PET-MAD-S 1.6 (machine-learned potential) predicts that InGa2NAs2 [Imm2] (remark: without LO-TO splitting) has a highest zone-center phonon frequency of 449 cm⁻¹.

HSE06+D3(BJ) gives diphosphorus triselenide (P2Se3) [P-3m1, no. 164] (lattice fixed to that of As2Se3) a calculated band gap of 0.4 eV.